First-principles data

Q: What does PBE0-D3(BJ)/SMD//B3LYP-D4 with no outer waters give for the aqueous conversion of [Ti(NH3)(OH)4] (trigonal bipyramidal, singlet) to [Ti(NH3)(OH)4(H2O)] (octahedral, singlet) (balanced by liquid water) (remark: not checked against measurements)?
A: The standard-state Gibbs free energy change (25 °C) is 14.9 kJ mol⁻¹.

Q: What does DFT (r2SCAN) give for an O vacancy in amorphous In-Ga-Zn oxide (In:Ga:Zn = 2:3:1) (174-atom sample no. 3) (remark: a learned potential made the glass; not checked against measurements)?
A: The mean energy over all O sites relative to the most stable form found, charge +2, each only locally relaxed is 1.64 eV and the standard deviation of the energy over all oxygen sites, charge +2, each only locally relaxed is 0.80 eV.

Task: estimate the rev-vdW-DF2 result for substitutional Sb on the Si site 3.1 Å below the Ni-terminated δ-Ni2Si(100) surface (lattice parameters b < a < c) (remark: this method missed its lab check on pure metals).
Answer: energy change on moving the impurity to this site from an equivalent site 3.5 Å below the surface 0.03 eV

Task: estimate the HSE06 + Boltzmann transport with a constant mean free path result for NiAs-type RhBi (geometry optimized at the r²SCAN level) (remark: the same calculation in r2SCAN missed its lab check; the lattice has imaginary phonons at 295 K in one or more functionals; the mean Hall coefficient's sign depends on the scattering that is assumed).
Answer: apparent carrier concentration from the magnitude of the mean Hall coefficient at 295 K 25.2 ×10²² cm⁻³ and Hall mobility at 295 K normalized to a 1 nm mean free path 0.252 cm2/V·s

Task: estimate the r2SCAN with semicore states result for an O atom (bonded to 2 In, 1 Ga and 1 Zn at 1.85 to 2.38 Å) in melt-quenched amorphous InGaZnO4 (quench rate 3 K/ps) (quenched sample no. 8, free of defects) (remark: such values missed their lab check; a learned potential made the glass).
Answer: ¹⁷O quadrupolar coupling constant C_Q -1.67 MHz

Q: What does r2SCAN-D4/SMD//B3LYP-D4 give for Ga–N bond cleavage in Ga(OH)2(H2O)-NH2 (a cluster model of GaN) by HBr in aqueous solution (1 M pre-complexed etchant, +3 explicit H2O, new metal-ligand bond forms first) (remark: this method missed its lab check; includes the metal's uptake of water; the metal may hold too few waters)?
A: The ΔG of the reactant complex vs. separated reactants (25 °C) is -18.5 kJ mol⁻¹, the Gibbs free energy of the first transition state (Ga-Br bond formation) relative to the separated reactants at 25 °C is -13.5 kJ mol⁻¹, the G(intermediate) − G(separated reactants) at 25 °C (bond intact, new non-aqua ligand on the metal) is -23.5 kJ mol⁻¹, the G_rel(TS2) at 25 °C (Ga–N bond rupture, isolated reactants = 0) is 13.2 kJ mol⁻¹ and the ΔGPC relative to isolated reactants (T = 25 °C) is -32.7 kJ mol⁻¹.

Q: What does ωB97X-D3(BJ) give for gaseous PH2(NHMe) (name: (methylamino)phosphine)?
A: The Hirshfeld charge of the phosphorus atom is 0.09 e, the lowest Hirshfeld charge on a terminal H atom bonded to the central P is -0.03 e, the highest Hirshfeld atomic charge of a terminal hydrogen bound to the central phosphorus is -0.01 e and the Hirshfeld charge on the methylamido ligand is -0.05 e.

Q: What does DLPNO-CCSD(T)/CBS//B3LYP-D4 plus ωB97M-V/SMD solvation give for Si–O bond cleavage in Si(OSiH3)F2-OSiH3 (a cluster model of SiO2) by HF in aqueous solution (no further explicit waters, etchant at 1 mol/L, associative path) (remark: this method missed its lab check; the change with temperature is unreliable)?
A: The log₁₀(k_TST/s⁻¹) per bond (80 °C, [etchant] = 1 M) is -6.1.

Q: What does transition-state theory on ωB97M-V//r2SCAN+rVV10 give for the reaction RuCpEt(CO)2 → Ru(C5H5)Et(CO)* + CO (RuCpEt(CO)2 = dicarbonyl(cyclopentadienyl)(ethyl)ruthenium) on amorphous SiO2 with 4.1 OH per nm² (1.45 nm² cell, gas at 10 Pa) (remark: r2SCAN+rVV10 missed its lab check on sticking probabilities; one patch of a glass that a learned potential made; the slab has a lower form; with estimated vibrations)?
A: The base-10 logarithm of the unimolecular rate constant from the adsorbed state in s⁻¹ at 250 °C is -5.5.

Task: estimate the r2SCAN ΔSCF on r2SCAN+rVV10 geometries result for an N atom (in C8H24N4Ta; bonded to 2 C and Ta; accepting an H bond from N; one of 4 alike) of the adsorbed product of the step N-H* + Ta(NMe2)5 → N-Ta(NMe2)4* + HNMe2 on β-Si3N4 (0001) facet functionalized with NH2 at 6.0/nm² and NH at 6.0/nm² (adsorption density 0.67 nm⁻²) (remark: not checked against measurements; the product may have lower forms).
Answer: core-level N 1s binding-energy shift (relative to N bonded to 2 C and Ta in gaseous Ta(NMe2)5, the mean over its unlike such atoms) -1.22 eV, initial-state part of the N 1s shift (relative to N bonded to 2 C and Ta in gaseous Ta(NMe2)5, the mean over its unlike such atoms) -0.37 eV and final-state (screening) part of the N 1s shift (relative to N bonded to 2 C and Ta in gaseous Ta(NMe2)5, the mean over its unlike such atoms) -0.85 eV

Task: estimate the r2SCAN-D4//ωB97X-D3(BJ) result for the gas-phase dissociative ionization e⁻ + SiFClBrI → SiFBrI⁺ + Cl + 2 e⁻ (remark: not checked against measurements).
Answer: thermodynamic threshold energy at 0 K 12.32 eV

Task: estimate the r2SCAN ΔSCF on r2SCAN+rVV10 geometries result for a C atom (bonded to 3 H and S) of intact adsorbed MeSO3H on (2×2)-O/Ru(0001) (0.25 ML, hcp hollow) (adsorption density 0.99 nm⁻²) (remark: not checked against measurements; at best metastable, as a reacted form is lower).
Answer: core-level C 1s binding-energy shift (relative to C bonded to 3 H and S in gaseous MeSO3H, after adding the adsorbate-free surface's work function) -1.53 eV, initial-state part of the C 1s shift (relative to C bonded to 3 H and S in gaseous MeSO3H, after adding the adsorbate-free surface's work function) 0.36 eV and final-state (screening) part of the C 1s shift (relative to C bonded to 3 H and S in gaseous MeSO3H, after adding the adsorbate-free surface's work function) -1.89 eV